single missing O atom in a stack of monoclinic HfO$_{2}$(010) between two TiN(001) electrodes with 3.7 further O atoms per nm², 2.0 Å from the electrode's outer plane at interface 2, at a site bonded to 2 Hf + 1 Ti, 9.4×10¹³ per cm² by DFT (PBEsol) (remark: one site in one model; the defect moves or rebonds away from this site; includes another atom's leaving its site; includes a wider rearrangement of the stack; not checked against measurements) → formation energy at the electrode's Fermi level (against O2 molecules) 3.49 eV, scavenging energy to move this site's O into the electrode (negative if favourable) (on an inner site of the electrode's N, which is pushed towards the interface or into it) 4.09 eV, scavenging energy to move this site's O into the electrode (negative if favourable) (in a vacancy of N that the electrode already has) -0.57 eV, energy to move this site's O to the nearer interface (negative if favourable) 1.37 eV
single missing O atom in a stack of monoclinic ZrO$_{2}$(010) between two TiN(001) electrodes with 5.5 further O atoms per nm², 4.2 Å from the electrode's outer plane at interface 2, in the monoclinic ZrO2, at a site bonded to 3 Zr, 9.2×10¹³ per cm² by LAK (remark: one site in one model; not checked against measurements) → formation energy at the electrode's Fermi level (against O2 molecules) 4.68 eV, scavenging energy to move this site's O into the electrode (negative if favourable) (on an inner site of the electrode's N, which is pushed towards the interface or into it) 3.99 eV, scavenging energy to move this site's O into the electrode (negative if favourable) (in a vacancy of N that the electrode already has) -0.05 eV, energy to move this site's O to the nearer interface (negative if favourable) 2.73 eV